DFT results

monoclinic IrCo₇Ni₂(1 0 0) surface in C2/m, 18.7 Å slab by HISS → density of states N(E) averaged over approximately EF ± 0.2 eV 0.227 states/eV per atom, spin polarization ratio near the Fermi energy -0.31 %, maximum local spin moment 2.235 Bohr magnetons
TaNb2Mo3 in P4/mmm, (110) surface, 6.8 Å film by r2SCAN+SOC → density of states N(E) averaged over approximately EF ± 0.2 eV 1.061 states/eV per atom
MgScZr2 in Pmm2 by DFT (LDA) → density of states N(E) averaged over approximately EF ± 0.2 eV 1.030 states/eV per atom, average band velocity magnitude at EF 2.269 10⁵ m/s
hexagonal Li₂IrSi₃(101̄0) surface in P6₃/mmc, 12.9 Å slab by HSE12 → density of states N(E) averaged over approximately EF ± 0.2 eV 0.148 states/eV per atom